[PBEsol] Rb3KZn2SnPb [Pm, monoclinic]: V/N = 37.7 Å³/atom
[SevenNet-0 (machine-learned potential)] Cr3Se8 [R-3, rhombohedral], neutral antisite selenium on the chromium sublattice (Se_Cr), supercell of 33 atoms, under selenium-rich conditions: energy of formation = 0.32 eV
[LDA] Sc2TiRh5B2 [P4/mbm], Ta substituting for Sc, 1 in 8: density of electronic states g(E) within roughly 0.4 eV on either side of the Fermi level = 0.415 states/eV per atom
[AM05] SiSn [C2, monoclinic], bismuth incorporated on the tin sublattice (Bi_Sn) (site 3 of 5), substitution level 1/15 (remark: doubtful: it includes the strain energy of another functional's geometry): substitution energy = 0.78 eV
[HISS] Mg3Se2Te (010) surface [Cc, monoclinic], t_film = 19.4 Å: electron affinity (EA) = 3.20 eV
[HSE03] Pt4S3Te5 [P3m1, trigonal], iodine incorporated on the tellurium sublattice (I_Te) (site 2 of 5), substitution level 1/20: density of electronic states g(E) within roughly 0.4 eV on either side of the Fermi level = 0.280 states/eV per atom
[SevenNet-0+D3(BJ) (machine-learned potential)] As2OSe2 [C2/m, monoclinic]: V/N = 20.9 Å³/atom
[HSE06] SrCrNiP2 [I-4m2], (100) surface, 7.6 Å film (remark: doubtful): vacuum work function = 3.64 eV
[PBEsol] TaNbMo2 [P4/mmm], (110) surface, 6.8 Å film: density of electronic states g(E) within roughly 0.2 eV on either side of the Fermi level = 1.153 states/eV per atom
[r2SCAN] Pt4PdZn5 (110) surface [P4/mmm, tetragonal], t_film = 8.0 Å: vacuum work function = 4.64 eV
[OFR2] Ba5Sr4Mg [P4/mmm, tetragonal] (remark: doubtful: it includes the strain energy of another functional's geometry): formation energy = 0.00 eV per atom
[PBEsol] WPt12 [Im-3, cubic]: density of electronic states g(E) within roughly 0.4 eV on either side of the Fermi level = 1.076 states/eV per atom